With rMS-RPBEl, we obtain for a zirconium-for-tantalum substitution (ZrTa) in ScTaRuIr [F-43m] (1 in 8) a mean density of states in a window of roughly ±0.4 eV centred on EF of 0.802 states/eV per atom.
With DFT (PBEsol), we obtain for Ta5NbAs3P3 [P3m1] a mean density of states in a window of roughly ±0.4 eV centred on EF of 0.209 states/eV per atom.
With SCAN+rVV10, we obtain for K substituting for Ba in Ba2ZnAl7 [P-4m2] (1 in 8) a mean density of states in a window of roughly ±0.4 eV centred on EF of 0.304 states/eV per atom.
With GAM, we obtain for CoSeS [P2₁3] a mean density of states in a window of roughly ±0.4 eV centred on EF of 0.783 states/eV per atom.
Calculations on a chromium-for-aluminum substitution (CrAl) in γ-TiAl [P4/mmm] (1 in 16) with HSEsol yield a mean density of states in a window of roughly ±0.4 eV centred on EF of 0.608 states/eV per atom.
With r2SCAN meta-GGA, we obtain for Y₂HfAs₃ [C2/m] a mean density of states in a window of roughly ±0.4 eV centred on EF of 0.265 states/eV per atom.
Calculations on La₉AlSn₂ [P4/mmm] with BLYP yield a mean density of states in a window of roughly ±0.4 eV centred on EF of 1.231 states/eV per atom.
With DFT (PBEsol), we obtain for Co₁₀Ni₃Pt₃ [Imm2] a mean density of states in a window of roughly ±0.4 eV centred on EF of 1.114 states/eV per atom, a spin polarization ratio near the Fermi energy of -60.39 %, a maximum site-projected spin moment of 1.725 μ_B and a mixing enthalpy with respect to Cmmm Co₅Pt₃ and Cmmm Co₅Ni₃ of 3.804 meV per atom.
With r2SCAN+D3(BJ), we obtain for a neutral vacant platinum site (VPt) (site 1 of 4) in MoPt₉Cu₂ [P4/mmm] (48-atom cell) a mean density of states in a window of roughly ±0.4 eV centred on EF of 0.905 states/eV per atom.
With DFT (PBEsol), we obtain for an arsenic-for-silicon substitution (As(Si)) (site 2 of 3) in VNi₂Si₃ [R3m] (1 in 12) a mean density of states in a window of roughly ±0.4 eV centred on EF of 0.524 states/eV per atom.
With r2SCAN meta-GGA, we obtain for PtPd4Ni4 [I4/mmm] a mean density of states in a window of roughly ±0.4 eV centred on EF of 1.068 states/eV per atom, a spin polarization ratio near the Fermi energy of -72.07 % and a maximum site-projected spin moment of 1.006 μ_B.
Calculations on Zr₂Mo₃Si₄ [P2₁/c] with DFT (PBEsol) yield a mean density of states in a window of roughly ±0.4 eV centred on EF of 0.580 states/eV per atom, a Hill shear modulus of 107.7 GPa, a Hill-averaged Young's modulus of 274.1 GPa, a Poisson's ratio νH in the Hill approximation of 0.273, a longitudinal acoustic velocity (polycrystalline average) of 7.023 km/s and a transverse acoustic velocity vT in polycrystalline form of 3.924 km/s.
With DFT (PBEsol), we obtain for YNi₄InAl₂ [C2/m] a mean density of states in a window of roughly ±0.4 eV centred on EF of 0.620 states/eV per atom.
Calculations on In₃AlN₂As₂ [Pm] with HSE06 hybrid DFT yield a mean density of states in a window of roughly ±0.4 eV centred on EF of 0.062 states/eV per atom.
Calculations on a neutral vacant copper site (VCu) (next to 4 Ag and 8 Cu) in AgCu₃ [P4/mmm] (32-atom cell) with optB86b-vdW yield a mean density of states in a window of roughly ±0.4 eV centred on EF of 0.293 states/eV per atom.
Calculations on Nb substituting for Ti (next to 10 Au) in Ti3Au5 [P4/mmm] (16.7% Nb) with r2SCAN meta-GGA yield a mean density of states in a window of roughly ±0.4 eV centred on EF of 0.617 states/eV per atom, a spin polarization ratio near the Fermi energy of 26.73 %, a net magnetic moment of the simulation cell (spin only) of 4.808 μ_B and a maximum site-projected spin moment of 0.754 μ_B.